Computed values

* Cd(VO)2(PO4)2 (P21/c): r2SCAN+U (remark: the magnetic order is undecided) max. atomic moment 0.73 μB, magnetisation μ0M 0.13 T
* RbRu2O4F3 (Cm): r2SCAN+rVV10 max. atomic moment 1.13 μB, magnetisation μ0M 0.00 T, energetic preference for ferromagnetism over the lowest-lying alternative ordering -225 meV per magnetic atom